| crystal | space group | case | method | remark | result |
|---|---|---|---|---|---|
| OH-terminated α-cristobalite SiO₂(101) with 4.9 single Si-OH groups per nm² | - | band of the O-H stretch of hydrogen-bonded OH bonded to Si (the lower in wavenumber of 2 such; one mode per cell) at the reacting site after the step O-H* + SiPh(OMe)3 → O-SiPh(OMe)2* + MeOH, 1.6 nm² cell | GGA-PBEsol | such values missed their lab check in r2SCAN+rVV10; the product may have lower forms | band position (harmonic approximation) 3080 cm^-1 |
| AlN | P63mc | ordered alloy with Be on 1 of 8 Al sites, wurtzite structure, neutral Al7BeN8 cell of symmetry P3m1, in tension along [0001], other stresses relaxed | HSE06 on r2SCAN geometries | on a coarse k-mesh that may miss the band edges | band gap at the r2SCAN peak stress (highest occupied to lowest unoccupied level, zero if the solute adds carriers) 0.00 eV |
| the gas-phase dissociative ionization e⁻ + CH2FCHF2 → CH2FCHF + F⁺ + 2 e⁻ | - | parent molecule: 1,1,2-trifluoroethane | ωB97M-V//ωB97X-D3(BJ) | - | thermochemical threshold Eth(0 K) 22.49 eV |
| NiCl adsorbed on Si-terminated NiSi2(111) | - | - | optB88-vdW//rev-vdW-DF2 | the same calculation in rev-vdW-DF2 missed its lab check | E_f [reference phases: Ni(s), HCl(g), H₂(g)] -1.36 eV |
| loss of a C atom from CCCCC* to the Ru(0001) surface, leaving CCCC* + C* | - | - | RPBE//rev-vdW-DF2 | not checked against measurements | ΔrE for separately adsorbed species -0.19 eV |
| NH3 adsorbed on GaN(0001), with H on three in four of the top Ga atoms | - | coverage 0.95 per nm², intact | r2SCAN+rVV10 | the slab has an unscreened polarization field | deformation energy of the substrate 0.28 eV; energy cost of distorting the adsorbate from its free geometry to its adsorbed geometry 0.01 eV; adsorbate-surface interaction energy E_int at the adsorbed geometry -2.30 eV; nonlocal dispersion component of E_ads -0.17 eV; zero-point energy change upon adsorption (ΔZPE) 0.13 eV; highest harmonic vibrational frequency of the adsorbate 3499 cm^-1 |
| gaseous WO2Br⁻ | - | anion of: bromodioxotungsten | ωB97M-V//ωB97X-D3(BJ) | - | multiplicity of the electronic ground state 1 |
| (0001)-oriented α-Al₂O₃ with its surface hydroxylated to 15.3 bridging OH per nm² | - | surface O atom (bonded to Al, and to Ta of the adsorbate; 0.4 Å above the adsorbate-free surface's top heavy atom) beside the adsorbed product of the step O-H* + Ta(NMe2)5 → O-Ta(NMe2)4* + HNMe2, coverage 0.73 per nm² | r2SCAN on r2SCAN+rVV10 geometries | the product may have lower forms | atoms-in-molecules (AIM) charge on O in the ground state -1.32 e; final-state partial charge on O from Bader analysis, including the charge of the core hole -0.80 e |
| amorphous HfO₂ film surface with an areal OH density of 6.7/nm² | - | reaction O-H* + HfI4 → O-HfI3* + HI at a full inhibitor layer of bis(dimethylamino)dimethylsilane (bound by SiMe2(NMe2)2 + H* → SiC4H12N* + C2H7N; 1.7 per nm²), 1.19 nm² cell | ωB97M-V//r2SCAN+rVV10 | not checked against measurements; includes a rearrangement of the surface; one patch of a glass that a learned potential made; other bonds change too | reaction energy to the fully separated products, referenced to the separated reactants -2.92 eV |
| freestanding (101)-oriented ZrO₂ thin film 8 cation layers thick, cut from the ferroelectric orthorhombic Pca2_1 phase | - | polar axis c, with 2 H2O taken up on each face per 37 Å² cell | r2SCAN+rVV10 | not checked against measurements; it may have no barrier to the lower form; only metastable | mean bond distance to the cation for 1-coordinate H₂O on the positively polarised face 2.32 angstrom; mean net charge from Bader analysis of H₂O with 1 cation neighbour on the polarisation's positive face 0.01 e |
| HNMe2 adsorbed on Si(110), with one H on each top Si atom | - | coverage 0.80 per nm², intact | r2SCAN+rVV10 | - | shortest nonbonded distance from N of the adsorbed species to Si of the substrate surface 3.09 angstrom |
| low-density amorphous InGaZnO₄ (5.53 g/cm³) | - | O atom (bonded to 1 In, 1 Ga and 1 Zn; 3.57 Å from the defect) at an O vacancy holding two H (charge 0; as two H on metals; the missing O was bonded to 2 In and 2 Zn; nearest metals In at 2.0 Å, Zn at 2.2 Å, In at 2.3 Å, Zn at 2.5 Å and Zn at 3.5 Å) | HSE06 on r2SCAN geometries | such values missed their lab check; a learned potential made the glass | oxygen-17 quadrupolar coupling C_Q 4.32 MHz |
| Re(0001) + 3.8 O nm⁻² (terrace) | - | etch step *ReO + *O → ReO2(g) (the Re is an adatom, and takes O from the terrace), 1.05 nm² cell | r2SCAN+rVV10 | not checked against measurements | energy barrier 0.68 eV; reverse barrier from the adsorbed products 0.44 eV |
| single Cu atom adsorbed at the B step edge (triangular microfacet) of Rh(111) | - | - | RPBE | the same calculation in r2SCAN+rVV10 missed its lab check on barriers | diffusion barrier for hops on the terrace above the step 0.109 eV; Ed for hopping along the lower side of the step edge 0.428 eV; barrier for adatom descent by rolling over the step edge, from the upper-edge site 0.434 eV; saddle-point energy for hopping down the step relative to the terrace-diffusion saddle point 0.346 eV; energy barrier for an adatom at the upper step edge to descend by exchange with a step-edge atom 0.654 eV; Ehrlich-Schwoebel (ES) barrier, exchange mechanism, as descent saddle minus terrace saddle 0.566 eV |
| amorphous In-Ga-Zn oxide (In:Ga:Zn = 1:1:4) | - | Ga atom (neighbours O at 1.79, 1.87, 1.87 and 1.90 Å; nearest metal Ga at 3.03 Å; 4.38 Å from the defect) at an O vacancy (charge +1; the missing O was bonded to 1 In, 1 Ga and 2 Zn; nearest metals Ga at 1.8 Å, Zn at 2.2 Å, In at 2.5 Å, Zn at 2.6 Å and Zn at 3.2 Å) | r²SCAN | not checked against measurements; a learned potential made the glass; this method's Ga and In couplings were 30 to 70% too small in two measured radicals; the isotropic part lacks core polarization; this form is never the stable one in HSE06 | isotropic ⁶⁹Ga hyperfine interaction A_iso 114 MHz; principal value of A(⁶⁹Ga) with the smallest magnitude 109 MHz; ⁶⁹Ga hyperfine principal value (intermediate in magnitude) 109 MHz; ⁶⁹Ga hyperfine tensor eigenvalue of greatest magnitude 124 MHz |
| ordered Hf₀.₅Zr₀.₅O₂ | P-1 | zinc at the zirconium position (Zn_Zr), an ordered alloy | r2SCAN with HSE06 band edges + a polaron self-interaction correction | a charge may not be stable | zero-phonon energy for electron capture at a centre of charge -1 4.10 eV; dFC (electron capture, initial charge state -1) 1.22 eV; mean energy of the phonons coupled to electron capture by a center of charge -1 48 meV; lower bound on the HR factor for electron capture at charge -1 25.5; classical CC-diagram barrier to nonradiative electron trapping by a defect of charge -1 1.69 eV; luminescence band width at room temperature for capture of an electron by the defect with charge -1 0.67 eV |
| amorphous In-Zn oxide (In:Zn = 1:2) | - | In atom (neighbours O at 2.07, 2.11, 2.12, 2.16 and 2.16 Å; nearest metal Zn at 2.99 Å; 2.58 Å from the defect) at interstitial H (charge +1; as a hydroxyl; nearest metals Zn at 2.5 Å, Zn at 2.6 Å, In at 2.6 Å, In at 2.6 Å and Zn at 2.8 Å) | HSE06 on r2SCAN geometries | such values missed their lab check, which had only other elements; a learned potential made the glass | ¹¹⁵In nuclear quadrupole coupling constant (C_Q) 302 MHz; quadrupole asymmetry parameter η 0.21 |
| gas-phase ion-pair dissociation e⁻ + B₂Br₄ → BBr₂BBr⁺ + Br⁻ + e⁻ | - | parent molecule: diboron tetrabromide | CCSD(T)//ωB97X-D3(BJ) | not checked against measurements | thermochemical threshold Eth(0 K) 8.06 eV |
| single iridium adatom on the (110) surface of tungsten with half a monolayer of oxygen ordered (2×1) in threefold hollow sites | - | - | transition-state theory on r2SCAN+rVV10 | this method missed its lab check on barriers | Γ_hop per path in the easiest direction at 25 °C 2.3e-10 s⁻¹; Γ_hop per path in the easiest direction at 100 °C 5.8e-06 s⁻¹; Γ_hop per path in the easiest direction at 250 °C 0.60 s⁻¹; Γ_hop per path in the easiest direction at 400 °C 360 s⁻¹ |
| gas-phase reaction Zn(nPr)2 → ZnH(nPr) + propene | - | - | PBE0-D3(BJ) | not checked against measurements | heat of reaction at 298 K (ΔH, negative if exothermic) 104.9 kJ mol⁻¹; entropy of reaction at 298 K and 1 bar 175 J/(mol K) |
| gas-phase reaction [ZnH(OH)]2 → 2 ZnH(OH) | - | - | ωB97M(2)//PBE0-D3(BJ) | not checked against measurements | Δ_dissH(298 K) 154.5 kJ mol⁻¹ |
| clean Cu(111) | - | reaction Hf(NMe2)4 → Hf(NMe2)3* + NMe2* (Hf(NMe2)4 = tetrakis(dimethylamido)hafnium) at a full inhibitor layer of pivalic acid (bound by tBuCOOH → C5H9O2* + ½ H2; 3.4 per nm²), 1.48 nm² cell | r2SCAN+rVV10 | not checked against measurements; the inhibitors move aside, over an unknown barrier | ΔE, separated reactants → adsorbed products 1.50 eV |
| Σ5 (210)[001] symmetric tilt grain boundary in diamond-cubic C | - | - | GGA-PBEsol | not checked against measurements | GBE (grain boundary energy) 2.731 J/m2 |
| reaction Mo((CH3)3CN)2(HN(CH3)2)(N(CH3)2)(NH)* → Mo((CH3)3CN)2(N(CH3)2)(NH)* + HN(CH3)2* on Mo/N-terminated β-Mo2N(001) | - | - | harmonic transition-state theory on r2SCAN+rVV10//rev-vdW-DF2 | the same calculation in rev-vdW-DF2 missed its lab check on barriers; the program warned about an electronic state | lg(k_rev/s⁻¹) at 300 °C, site-normalised, unit coverages -3.8 |
| amorphous ZrO₂ capacitor with TiN(001) electrodes | - | Zr atom (bonded to 5 O at 2.05 to 2.14 Å and 1 N at 2.13 Å; 2.1 Å into the amorphous ZrO2 from the electrode's outer plane) in a stack | PBEsol ΔSCF on r2SCAN geometries | atoms' shifts narrowly missed their lab check; one small model of the interface; the stack has a lower, rebuilt form; a final state screened by an electron from the metal, up to 1 eV under the poorly screened one; the oxide's binding energies are probably too high | Fermi-referenced Zr 3d binding energy of the solid minus the vacuum-referenced value for ZrF₄ gas -9.89 eV |
| Σ59 (553)[1-10] symmetric tilt grain boundary in rock-salt ZrN | - | - | r²SCAN | not checked against measurements | grain boundary energy (γgb) 2.189 J/m2; V_exc per unit area 0.68 angstrom |
| single N-for-Cl substitution in a free-standing monolayer of beta-ZrNCl | - | - | dielectric-dependent range-separated hybrid r2SCAN | one charge is never the lowest in HSE06 (negative U); such values missed their lab check | (-1/0) acceptor level above the valence band 2.79 eV; (-1/0) acceptor level below the conduction band 1.09 eV; vacuum-aligned ε(0/-1) -5.18 eV; (-2/-1) double acceptor level above the valence band 2.35 eV; (-2/-1) double acceptor level below the conduction band 1.54 eV; vacuum-aligned ε(-1/-2) -5.62 eV |
| amorphous In-Ga-Zn oxide (In:Ga:Zn = 5:1:3) | - | O atom (bonded to 2 In, 1 Ga and 1 Zn; 3.03 Å from the defect) at an O vacancy (charge 0; the missing O was bonded to 2 In, 1 Ga and 1 Zn; nearest metals Ga at 1.7 Å, Zn at 1.7 Å, In at 2.5 Å, In at 3.0 Å and Ga at 3.5 Å) | r²SCAN | not checked against measurements; a learned potential made the glass; with the core hole its sign may differ | O 1s BE shift (initial state only) vs. mean O BE of the defect-free film 0.88 eV; initial-state ΔBE(O 1s) vs. the same atom without the defect -0.01 eV |
| pair of neutral Be and Pd atoms in vacuum | - | lowest electronic state found, spin-unrestricted | scalar-relativistic r2SCAN | - | ⟨S²⟩ at 0.4 Å 0.00; ⟨S²⟩ at 0.45 Å 0.00; ⟨S²⟩ at 0.5 Å 0.00; ⟨S²⟩ at 0.6 Å 0.00; ⟨S²⟩ at 0.7 Å 0.00; ⟨S²⟩ at 0.8 Å 0.00 |
| the reaction COOH* → CO2* + H* on Al-terminated Al3Ti(110) | - | - | RPBE//rev-vdW-DF2 | not checked against measurements | ΔrE for separately adsorbed species -0.01 eV |
| amorphous ternary oxide containing indium and zinc in a mole ratio of 1 to 3 | - | Zn atom (bonded to 4 O at 1.92 to 2.05 Å) (the higher in coupling of 2 such), defect-free, quenched sample 2 | LAK on r2SCAN geometries | such values missed their lab check; a learned potential made the glass | ⁶⁷Zn NMR quadrupolar coupling parameter C_Q 21.1 MHz |
| SiICH₂CHCH₂* decomposition to CH₂CHCH₂* + SiI* on an Si-terminated PtSi(011) slab with axes labelled so that b < a < c | - | - | RPBE//rev-vdW-DF2 | not checked against measurements | ΔrE for separately adsorbed species 0.21 eV |